GdHO₂ (Pmn2₁) by r2SCAN => largest atomic moment 6.87 μB, magnetisation 0.00 T, lead of parallel spins over the best other order -4 meV per magnetic atom
I₃Mg₂MnP (Pmm2) by r2SCAN => largest atomic moment 3.91 μB, magnetisation 0.00 T